LiSr3TaO6 in R-3c, electrons | r2SCAN + spin-orbit coupling | absolute Seebeck coefficient S(T = 300 K) at doping level N = 1e+18 cm⁻³ -630 μV K⁻¹ | absolute Seebeck coefficient S(T = 300 K) at doping level N = 1e+19 cm⁻³ -432 μV K⁻¹ | absolute Seebeck coefficient S(T = 300 K) at doping level N = 1e+20 cm⁻³ -242 μV K⁻¹ | absolute Seebeck coefficient S(T = 300 K) at doping level N = 1e+21 cm⁻³ -89 μV K⁻¹